HSE06 hybrid DFT run on w-boron arsenide finished: calculated smallest direct gap = 3.020 eV; vs experiment: BAs (F-43m): smallest direct gap 4.12 eV (298 K, ellipsometry)
DFT (PBE) run on Mg5Zn2O7 in I4/mmm, -1.2% uniaxial strain along [001] finished: calculated smallest direct gap = 3.254 eV
DFT-LDA run on CsCl-type thallium(I) iodide in Pm-3m finished: calculated smallest direct gap = 1.814 eV; vs experiment: TlI (Cmcm): band gap 2.8 eV
DFT (PBE) run on strontium magnesium niobate in P-3m1, -0.5% strain applied along the [11-20] axis finished: calculated smallest direct gap = 3.026 eV
PBE0@PBE run on Al3As2Sb in P3m1 finished: calculated smallest direct gap = 1.940 eV
HSE06 hybrid DFT run on GeHf2O6 in C222 finished: calculated smallest direct gap = 6.075 eV
PBE0@PBE run on Al2CO in P-6m2, at 9 GPa finished: calculated smallest direct gap = 3.914 eV
PW91 run on ordered CuGa0.5Al0.5O2 in P-3m1, under biaxial strain of +2% in the (0001) plane finished: calculated smallest direct gap = 2.082 eV